1. (1 0 0) PdTi2Si2 surface in P4/mbm, 6.2 Å slab: PBEsol E_surf 2.3 J m-2
2. MoW6Ta5 in Immm, Ta_W^× (next to 1 Mo and 7 Ta), simulation box of 24 atoms: r2SCAN density of states N(E) averaged over approximately EF ± 0.4 eV 0.639 states/eV per atom
3. (0 0 1) ZnSb2 surface in P43212, 10.5 Å slab: r²SCAN+D3(BJ) electron affinity χ 3.6 eV
4. SnY2C in P63/mmc: HSE06 (remark: doubtful: it includes the strain energy of another functional's geometry) formation energy from the elements -0.7 eV/atom
5. (1 1 0) MgHN surface in Ama2, 7.0 Å slab: LAK (remark: doubtful: it includes the strain energy of another functional's geometry) E_surf 1.1 J m-2
6. ZrHf2Sc3N6 in C2/m, V_N^× (site 2 of 2), simulation box of 36 atoms: SOGGA11 density of states N(E) averaged over approximately EF ± 0.4 eV 0.234 states/eV per atom
7. TiYNO2 in I212121, V_Ti^×, simulation box of 40 atoms: PBEsol+SOC net spin magnetization integrated over the cell 2 Bohr magnetons, highest spin moment of any atom 0.421 Bohr magnetons, maximum magnitude of the site-projected orbital moment 0.002 Bohr magnetons
8. Fe2Co2Ni in I4mm, (100) surface, 7.4 Å film: HSE06 (remark: doubtful: the run may have ended in a false, metastable or unconverged electronic or spin state) vacuum work function 4.1 eV